Computed values

DFT (PBEsol) run on Sr2CaInO (space group P4/mmm) finished: shear modulus (Hill average) = 30.37 GPa, Young's modulus (Hill average) = 74.36 GPa, elastic constant C11 = 68.55 GPa, elastic constant C12 = 23.14 GPa, elastic constant C13 = 35.41 GPa, elastic constant C33 = 87.38 GPa
DFT (PBEsol) run on RbLiMgO2 (space group C2/m) finished: shear modulus (Hill average) = 24.51 GPa, Young's modulus (Hill average) = 64.21 GPa, highest zone-centre vibration of the computed cell = 600.2 cm⁻¹, Poisson's ratio (Hill average) = 0.310, longitudinal speed of sound in a polycrystal = 4.982 km/s, transverse speed of sound in a polycrystal = 2.616 km/s
PET-MAD-S 1.6 (machine-learned potential) run on AlY2Sc (space group P4/mmm) (remark: doubtful: it relaxed to a cell whose proportions differ from the given one's by over 8%) finished: shear modulus (Hill average) = 35.94 GPa, Young's modulus (Hill average) = 87.30 GPa, elastic constant C11 = 90.13 GPa, elastic constant C12 = 28.79 GPa, elastic constant C13 = 36.47 GPa, elastic constant C33 = 75.32 GPa
MACE-MPA-0 (machine-learned potential) run on Zr3ZnPtNiAl3 (space group P-6) finished: shear modulus (Hill average) = 51.95 GPa, Young's modulus (Hill average) = 137.0 GPa, elastic constant C11 = 180.6 GPa, elastic constant C12 = 82.14 GPa, elastic constant C13 = 109.8 GPa, elastic constant C33 = 168.2 GPa
PET-OMat-S (machine-learned potential) run on HgZnSn2Sb4 (space group I-4) finished: shear modulus (Hill average) = 15.67 GPa, Young's modulus (Hill average) = 41.08 GPa, elastic constant C11 = 47.31 GPa, elastic constant C12 = 30.25 GPa, elastic constant C13 = 30.24 GPa, elastic constant C33 = 49.11 GPa
r²SCAN+D3(BJ) run on CsTaOBrF3 (space group P1) finished: shear modulus (Hill average) = 6.76 GPa, Young's modulus (Hill average) = 17.52 GPa, Poisson's ratio (Hill average) = 0.295, longitudinal speed of sound in a polycrystal = 2.189 km/s, transverse speed of sound in a polycrystal = 1.180 km/s
SevenNet-l3i5 (machine-learned potential) run on MgHg4O5 (space group I4/m) finished: shear modulus (Hill average) = 24.06 GPa, Young's modulus (Hill average) = 65.87 GPa, elastic constant C11 = 92.62 GPa, elastic constant C12 = 60.50 GPa, elastic constant C13 = 103.7 GPa, elastic constant C33 = 196.7 GPa
PET-OMat-S (machine-learned potential) run on Ga2Al5P4Sb3 (space group R3m) finished: shear modulus (Hill average) = 33.75 GPa, Young's modulus (Hill average) = 85.41 GPa, elastic constant C11 = 108.0 GPa, elastic constant C12 = 35.55 GPa, elastic constant C13 = 33.46 GPa, elastic constant C33 = 126.4 GPa
DFT (PBEsol) run on RbBTiO4 (space group F-43m) finished: shear modulus (Hill average) = 47.48 GPa, Young's modulus (Hill average) = 126.5 GPa, Poisson's ratio (Hill average) = 0.332, longitudinal speed of sound in a polycrystal = 7.667 km/s, transverse speed of sound in a polycrystal = 3.845 km/s
PET-OMAD-S (machine-learned potential) run on Cd3HgSSeTe2 (space group Amm2) finished: shear modulus (Hill average) = 13.44 GPa, Young's modulus (Hill average) = 36.77 GPa, highest zone-centre vibration of the computed cell = 247.0 cm⁻¹, energy of mixing from Hg4SSeTe2 and Cd4SSeTe2 in the Amm2 structure = 5.891 meV/atom, Poisson's ratio (Hill average) = 0.368, longitudinal speed of sound in a polycrystal = 3.224 km/s
PET-OMat-S (machine-learned potential) run on LaPdSiN (space group P4/nmm) finished: shear modulus (Hill average) = 53.62 GPa, Young's modulus (Hill average) = 141.1 GPa, elastic constant C11 = 158.7 GPa, elastic constant C12 = 94.55 GPa, elastic constant C13 = 106.7 GPa, elastic constant C33 = 250.8 GPa
PET-OMat-S (machine-learned potential) run on Ta2FeMo2Ni (space group C2/m) finished: shear modulus (Hill average) = 80.22 GPa, Young's modulus (Hill average) = 213.8 GPa, highest zone-centre vibration of the computed cell = 335.8 cm⁻¹, energy of mixing from Ta2Fe3Ni and Ta2Mo3Ni in the R-3m structure = 23.12 meV/atom, Poisson's ratio (Hill average) = 0.333, longitudinal speed of sound in a polycrystal = 5.086 km/s
GFN1-xTB (tight binding) run on SnGe12Si3 (space group P3m1) finished: shear modulus (Hill average) = 28.89 GPa, Young's modulus (Hill average) = 75.49 GPa, elastic constant C11 = 105.3 GPa, elastic constant C12 = 51.22 GPa, elastic constant C13 = 37.31 GPa, elastic constant C33 = 123.2 GPa
PET-OMat-S (machine-learned potential) run on CaYAu2Ga4 (space group Amm2) finished: shear modulus (Hill average) = 38.40 GPa, Young's modulus (Hill average) = 98.07 GPa, Poisson's ratio (Hill average) = 0.277, longitudinal speed of sound in a polycrystal = 3.849 km/s, transverse speed of sound in a polycrystal = 2.138 km/s, elastic Debye temperature = 262.0 K
PET-OMat-S (machine-learned potential) run on SrCa3Sb8 (space group Cm) finished: shear modulus (Hill average) = 17.73 GPa, Young's modulus (Hill average) = 44.60 GPa, highest zone-centre vibration of the computed cell = 174.7 cm⁻¹, energy of mixing from SrSb2 and CaSb2 in the P21/m structure = 5.294 meV/atom, Poisson's ratio (Hill average) = 0.258, longitudinal speed of sound in a polycrystal = 3.158 km/s
Hartree-Fock run on Li6YLuAs4 (space group C2/m) finished: shear modulus (Hill average) = 46.22 GPa, Young's modulus (Hill average) = 108.2 GPa, highest zone-centre vibration of the computed cell = 449.1 cm⁻¹, energy of mixing from Li3YAs2 and Li3LuAs2 in the P-3m1 structure = 0.395 meV/atom, Poisson's ratio (Hill average) = 0.170, longitudinal speed of sound in a polycrystal = 5.103 km/s
PET-MAD-S 1.6 (machine-learned potential) run on Mg3HgZn4S8 (space group P3m1) finished: shear modulus (Hill average) = 23.85 GPa, Young's modulus (Hill average) = 63.76 GPa, elastic constant C11 = 97.37 GPa, elastic constant C12 = 50.50 GPa, elastic constant C13 = 42.75 GPa, elastic constant C33 = 118.5 GPa
MACE-MPA-0 (machine-learned potential) run on Zr2NbVN4 (space group P3m1) finished: shear modulus (Hill average) = 139.7 GPa, Young's modulus (Hill average) = 353.8 GPa, elastic constant C11 = 450.1 GPa, elastic constant C12 = 134.1 GPa, elastic constant C13 = 156.3 GPa, elastic constant C33 = 484.0 GPa
PET-OMAD-S (machine-learned potential) run on TaNb3Au6 (space group Amm2) finished: shear modulus (Hill average) = 54.76 GPa, Young's modulus (Hill average) = 148.9 GPa, highest zone-centre vibration of the computed cell = 194.8 cm⁻¹, energy of mixing from Nb2Au3 and Ta2Au3 in the I4/mmm structure = -1.529 meV/atom, Poisson's ratio (Hill average) = 0.360, longitudinal speed of sound in a polycrystal = 3.940 km/s
DFT (PBEsol) run on NaAgSe (space group P6_3/mmc) finished: shear modulus (Hill average) = 13.74 GPa, Young's modulus (Hill average) = 36.60 GPa, elastic constant C11 = 97.52 GPa, elastic constant C12 = 68.35 GPa, elastic constant C13 = 20.28 GPa, elastic constant C33 = 24.22 GPa
DFT (PBEsol) run on Ba3P2Se8 (space group R-3m) finished: shear modulus (Hill average) = 15.50 GPa, Young's modulus (Hill average) = 40.92 GPa, elastic constant C11 = 70.82 GPa, elastic constant C12 = 36.39 GPa, elastic constant C13 = 15.39 GPa
SevenNet-0 (machine-learned potential) run on KGeO6I (space group P312) finished: shear modulus (Hill average) = 26.56 GPa, Young's modulus (Hill average) = 68.79 GPa, elastic constant C11 = 158.5 GPa, elastic constant C12 = 71.90 GPa, elastic constant C13 = 19.83 GPa, elastic constant C33 = 55.30 GPa
PET-OMat-S (machine-learned potential) run on TiCuAg (space group I4mm) finished: shear modulus (Hill average) = 30.44 GPa, Young's modulus (Hill average) = 84.29 GPa, elastic constant C11 = 132.8 GPa, elastic constant C12 = 130.6 GPa, elastic constant C13 = 94.13 GPa, elastic constant C33 = 191.0 GPa
PET-OMat-S (machine-learned potential) run on Ta3VSn4 (space group Amm2) finished: shear modulus (Hill average) = 32.22 GPa, Young's modulus (Hill average) = 86.59 GPa, highest zone-centre vibration of the computed cell = 198.2 cm⁻¹, energy of mixing from VSn and TaSn in the I4/mmm structure = 19.63 meV/atom, Poisson's ratio (Hill average) = 0.344, longitudinal speed of sound in a polycrystal = 3.682 km/s